At the r²SCAN level, the (211) face of Hf4NiSi (space group P4/mcc) (remark: on (211), with the saddle 1.07 eV below the gas) shows a H2O dissociation barrier starting from the gas-phase molecule at the r2SCAN level of 0.00 eV. According to r²SCAN, the (101) face of Nb2RuB2 (space group P4/mnc) (remark: on (101), with the saddle 0.59 eV below the gas) has a H2O dissociation barrier starting from the gas-phase molecule at the r2SCAN level of 0.00 eV. At the r²SCAN level, the (001) surface of MgZr4N5 (space group I4/m) (remark: on (001), with the saddle 0.53 eV below the gas) shows a H2O dissociation barrier starting from the gas-phase molecule at the r2SCAN level of 0.00 eV. According to r²SCAN, the (311) face of cubic Laves phase HfFe2 (remark: on (311), with the saddle 0.87 eV below the gas) has a H2O dissociation barrier starting from the gas-phase molecule at the r2SCAN level of 0.00 eV. According to r²SCAN, the (10-12) surface of Er3As2Te (space group P-3m1) (remark: on (10−12), with the saddle 0.23 eV below the gas) has a H2O dissociation barrier starting from the gas-phase molecule at the r2SCAN level of 0.00 eV. According to r²SCAN, the (100) face of Ti4C3N (space group Pm-3m) (remark: on the Ti2CN side of (100), with the saddle 0.16 eV below the gas) has a H2O dissociation barrier starting from the gas-phase molecule at the r2SCAN level of 0.00 eV. At the r²SCAN level, the (111) face of ZrHg3 (space group Pm-3m) (remark: on (111), with the saddle 0.29 eV below the gas) shows a H2O dissociation barrier starting from the gas-phase molecule at the r2SCAN level of 0.00 eV. According to r²SCAN, the (011) face of VWAsP (space group Pmn2_1) (remark: on the P side of (011), with the saddle 0.68 eV below the gas) has a H2O dissociation barrier starting from the gas-phase molecule at the r2SCAN level of 0.00 eV. According to r²SCAN, the (001) face of La3Mg3Ru2 (space group P4/mmm) (remark: on the La side of (001), with the saddle 0.40 eV below the gas) has a H2O dissociation barrier starting from the gas-phase molecule at the r2SCAN level of 0.00 eV. At the r²SCAN level, the (011) face of La3Mn4Sn4 (space group Immm) (remark: on (011), with the saddle 0.41 eV below the gas) shows a H2O dissociation barrier starting from the gas-phase molecule at the r2SCAN level of 0.00 eV. According to r²SCAN, the (110) face of Ni5Si2 (space group Cccm) (remark: on (110), O next to Si, H to Ni) has a H2O dissociation barrier starting from the gas-phase molecule at the r2SCAN level of 0.46 eV, a r2SCAN activation energy for dissociation of adsorbed H2O of 1.13 eV and an energy of the H2O dissociation transition state with the r2SCAN functional of 0.456 eV. At the r²SCAN level, the (111) surface of ErCu4Au (space group F-43m) (remark: on the Er side of (111), with the saddle 0.69 eV below the gas) shows a H2O dissociation barrier starting from the gas-phase molecule at the r2SCAN level of 0.00 eV. At the r²SCAN level, the (110) face of Zr3Sb (space group I-4) (remark: on (110), with the saddle 0.82 eV below the gas) shows a H2O dissociation barrier starting from the gas-phase molecule at the r2SCAN level of 0.00 eV. At the r²SCAN level, the (010) face of NiGeSb (space group Pbca) (remark: on (010), O next to Ge, H to Sb) shows a H2O dissociation barrier starting from the gas-phase molecule at the r2SCAN level of 0.62 eV, a r2SCAN activation energy for dissociation of adsorbed H2O of 0.82 eV, an energy of the H2O dissociation transition state with the r2SCAN functional of 0.616 eV and a final-state energy for H2O dissociation onto adjacent sites (r2SCAN) of 0.46 eV. According to r²SCAN, the (11-20) face of Rh3CuAl2 (space group P-3m1) (remark: on (11−20), O next to Al, H to Rh) has a H2O dissociation barrier starting from the gas-phase molecule at the r2SCAN level of 0.06 eV, a r2SCAN activation energy for dissociation of adsorbed H2O of 0.50 eV and an energy of the H2O dissociation transition state with the r2SCAN functional of 0.057 eV. According to r²SCAN, the (211) face of B2 NiIn (remark: on (211), O next to In, H to Ni) has a H2O dissociation barrier starting from the gas-phase molecule at the r2SCAN level of 0.47 eV, a r2SCAN activation energy for dissociation of adsorbed H2O of 0.76 eV, an energy of the H2O dissociation transition state with the r2SCAN functional of 0.466 eV and a final-state energy for H2O dissociation onto adjacent sites (r2SCAN) of -0.05 eV. At the r²SCAN level, the (010) surface of B33 TiNi (space group Cmcm) (remark: on (010), with the saddle 0.71 eV below the gas) shows a H2O dissociation barrier starting from the gas-phase molecule at the r2SCAN level of 0.00 eV. According to r²SCAN, the (0001) face of AlB2 (space group P6/mmm) (remark: on (0001), with the saddle 0.07 eV below the gas) has a H2O dissociation barrier starting from the gas-phase molecule at the r2SCAN level of 0.00 eV. According to r²SCAN, the (101) surface of CaCu2Si (space group Pnma) (remark: on (101), with the saddle 0.64 eV below the gas) has a H2O dissociation barrier starting from the gas-phase molecule at the r2SCAN level of 0.00 eV. At the r²SCAN level, the (0001) face of Ag3Ga (space group P-6m2) (remark: on the Ga side of (0001), next to Ga) shows a H2O dissociation barrier starting from the gas-phase molecule at the r2SCAN level of 0.92 eV, a final-state energy for H2O dissociation onto adjacent sites (r2SCAN) of 0.46 eV and an energy of the H2O dissociation transition state with the r2SCAN functional of 0.924 eV. According to r²SCAN, the (010) face of HfNbNi6 (space group Pmm2) (remark: on the HfNi3 side of (010), with the saddle 0.63 eV below the gas) has a H2O dissociation barrier starting from the gas-phase molecule at the r2SCAN level of 0.00 eV. According to r²SCAN, the (111) face of PrIn2Bi (space group P4/mmm) (remark: on (111), O next to Pr, H to In and Pr) has a H2O dissociation barrier starting from the gas-phase molecule at the r2SCAN level of 0.31 eV, a r2SCAN activation energy for dissociation of adsorbed H2O of 1.03 eV and an energy of the H2O dissociation transition state with the r2SCAN functional of 0.313 eV. According to r²SCAN, the (001) face of Sr2Cu9Al (space group Cmmm) (remark: on the SrCu2 side of (001), with the saddle 0.08 eV below the gas) has a H2O dissociation barrier starting from the gas-phase molecule at the r2SCAN level of 0.00 eV. According to r²SCAN, the (111) face of Ni2AuAl (space group P4/mmm) (remark: on (111), with the saddle 0.02 eV below the gas) has a H2O dissociation barrier starting from the gas-phase molecule at the r2SCAN level of 0.00 eV. At the r²SCAN level, the (11-20) face of CuGeAsS (space group R3m) (remark: on (11−20), with the saddle 0.09 eV below the gas) shows a H2O dissociation barrier starting from the gas-phase molecule at the r2SCAN level of 0.00 eV. According to r²SCAN, the (103) surface of ScNi2Si2 (space group I4/mmm) (remark: on (103), with the saddle 0.14 eV below the gas) has a H2O dissociation barrier starting from the gas-phase molecule at the r2SCAN level of 0.00 eV. At the r²SCAN level, the (11-21) face of GdMgIn (space group P-62m) (remark: on the MgIn side of (11−21), with the saddle 0.65 eV below the gas) shows a H2O dissociation barrier starting from the gas-phase molecule at the r2SCAN level of 0.00 eV. At the r²SCAN level, the (211) face of TmCu4Ge2 (space group P4_2/mnm) (remark: on (211), with the saddle 0.52 eV below the gas) shows a H2O dissociation barrier starting from the gas-phase molecule at the r2SCAN level of 0.00 eV. According to r²SCAN, the (001) face of Ta4N5 (space group I4/m) (remark: on (001), with the saddle 0.69 eV below the gas) has a H2O dissociation barrier starting from the gas-phase molecule at the r2SCAN level of 0.00 eV. According to r²SCAN, the (201) face of Pt8Si2P (space group C2/m) (remark: on (201), next to Pt) has a H2O dissociation barrier starting from the gas-phase molecule at the r2SCAN level of 0.31 eV, a r2SCAN activation energy for dissociation of adsorbed H2O of 0.96 eV, an energy of the H2O dissociation transition state with the r2SCAN functional of 0.306 eV and a final-state energy for H2O dissociation onto adjacent sites (r2SCAN) of -0.40 eV. At the r²SCAN level, the (100) face of Nb6GaSn (space group Pm-3) (remark: on the Nb side of (100), with the saddle 0.65 eV below the gas) shows a H2O dissociation barrier starting from the gas-phase molecule at the r2SCAN level of 0.00 eV. At the r²SCAN level, the (001) face of Ta3Al (space group Cmcm) (remark: on (001), with the saddle 0.49 eV below the gas) shows a H2O dissociation barrier starting from the gas-phase molecule at the r2SCAN level of 0.00 eV.